Simulation summary

According to PBEsol + spin-orbit coupling + Landauer transport, Zn at the Σ9 (114)[1-10] symmetric tilt boundary in face-centred cubic Ir (substituting for Ir, 3.19 solute atoms per nm²) (remark: the same calculation in r2SCAN missed its lab check on pure metals' clean boundaries; a lower structure may exist; may not be converged) has a specific resistance added to the clean boundary's of 0.096 fΩ m², a specific resistance of 0.680 fΩ m², a mean electron reflection probability of 57.0 % and a Landauer conductance per area of 0.8378 ×10¹⁵ S/m². According to harmonic transition-state theory on r²SCAN+rVV10//rev-vdW-DF2, the reaction AlH3(N(CH3)3)* → AlH3* + N(CH3)3* on Al-terminated Al3Ta(110) precovered with 17.2 Al per nm² (1.4 nm² cell) (remark: the same calculation in rev-vdW-DF2 missed its lab check on clean surfaces' barriers; may be too fast, as any rise to the separated fragments isn't counted) has a log10 of the forward rate constant in s⁻¹ (200 °C) of 2.6, a log10 of the forward rate constant in s⁻¹ (300 °C) of 4.5, a log10 of the forward rate constant in s⁻¹ (400 °C) of 5.8 and a log10 of the reaction probability per collision from the gas (300 °C) of -4.6. According to HSE06 on r²SCAN geometries, an In atom (bonded to 5 O; 3.86 Å from the defect) at interstitial H (charge +1; as a hydroxyl; nearest metals Zn at 2.4 Å, Ga at 2.6 Å, Zn at 2.6 Å, Zn at 2.7 Å and In at 2.8 Å) in a-InGaZnO (In:Ga:Zn = 5:1:6) (remark: such values missed their lab check, which had only other elements; a learned potential made the glass) has a quadrupole coupling C_Q of ¹¹⁵In of -273 MHz. At the rev-vdW-DF2//r²SCAN+rVV10 level, O3 on clean anatase TiO2(001) (coverage 0.78 per nm², reacted: split into O2 (on O and Ti) and O (on O and Ti), 1 O-O bond opened) (remark: the real surface's reconstruction is left out; the surface is metastable, as it has a lower form; other products may be lower) shows a reactive adsorption energy from the gas (negative if exothermic) of -1.75 eV. According to hybrid DFT (HSE06), tetragonal (P42/nmc) HfO2 with La on 3.12% of the cation sites and P on 3.12% of the cation sites (stress-free, one quasi-random Hf30LaPO64 cell) (remark: not checked against measurements; the tetragonal cell is distorted, and is tetragonal only on average) has a calculated band gap (counting any defect levels) of 6.26 eV. At the RPBE level, Sn diffusion in bulk Mo (remark: the same calculation in r2SCAN missed its lab check) shows a migration barrier of the pair of substitutional Sn and a vacancy on Mo sites of 1.58 eV. At the transition-state theory on r²SCAN on r²SCAN+rVV10 geometries level, one Ne atom in non-crystalline MgAl2O4 (remark: not checked against measurements; a learned potential made the glass; uncertain by an order of magnitude or more; a real film may be far more permeable) shows a log10 of the permeability in mol/(m s Pa) (dilute gas, 25 °C, median over 5 cells) of -57.5, a log10 of the permeability in mol/(m s Pa) (dilute gas, 200 °C, median over 5 cells) of -41.5 and a log10 of the permeability in mol/(m s Pa) (dilute gas, 400 °C, median over 5 cells) of -33.4. According to r²SCAN+rVV10//rev-vdW-DF2, ScBr3 adsorbed on Al/Sc-terminated Al3Sc(111) precovered with 5.2 C2H5 per nm² (1.16 nm² cell) (remark: the same calculation in rev-vdW-DF2 missed its lab check on clean surfaces; it binds differently on the clean surface) has a change in adsorption energy from the clean surface (positive if weaker) of 1.89 eV. According to r²SCAN+rVV10, the reaction O-H* + (O)2SiHCl* → (O)3SiH* + HCl (later ligand exchange; following O-H* + SiHCl3 → O-SiHCl2* + HCl and then O-H* + O-SiHCl2* → (O)2SiHCl* + HCl; the grafted Si is bonded to two O of the surface) on hydroxyl-covered α-Al2O3(0001) surface bearing 15.3 bridging OH groups nm⁻² (1.37 nm² cell) (remark: this method missed its lab check on barriers; the saddle covers only part of the step) has an activation barrier of 0.75 eV and an overall barrier (largest rise from any state to a later one, desorption included) of 0.89 eV. At the rev-vdW-DF2 level, an ordered monolayer of the thiol C11H22S (R-SH → RS* + H*, R = undec-10-enyl, H* on a surface anion) on (001) face of bare monoclinic HfO2 (3.79 molecules per nm², 1 per cell) shows a number of gauche bonds in the tails of 0 per cell, a mean number of bonds to the surface of 2 per molecule and a mean bond length from the molecule's S to the surface's Hf of 2.70 Å. At the HSE06-D3(BJ)//r²SCAN+rVV10 level, the etch step *In + *OH + HCl(g) + H2O(g) → *In-Cl + H2O(g) + H2O(g) (HCl turning OH into H2O, with H2O as the proton's relay) on hydroxylated c-In2O3(111) (bixbyite) with 3.4 bridging OH per nm² (1.78 nm² cell) shows a calculated gap of the thin slab with its surface states (before the step) of 2.70 eV, a highest occupied level of the slab (before the step, relative to vacuum) of -6.47 eV, a lowest unoccupied level of the slab (before the step, relative to vacuum) of -3.77 eV, a calculated gap of the thin slab with its surface states (after the step, with any gaseous product gone) of 2.72 eV, a highest occupied level of the slab (after the step, with any gaseous product gone, relative to vacuum) of -6.82 eV and a lowest unoccupied level of the slab (after the step, with any gaseous product gone, relative to vacuum) of -4.10 eV. At the harmonic transition-state theory on rev-vdW-DF2 level, the surface reaction CH3CH2I_ads → CH2CH2I_ads + H_ads on Ru(0001) with 2.9 × 10¹⁴ cm⁻² of preadsorbed CH2CHCH2 (1.02 nm² cell) (remark: this method missed its lab check on clean surfaces' barriers; any barrier to entering the layer is left out) shows a log10 of the reaction probability per collision from the gas (300 °C, if the layer doesn't block it) of -1.1.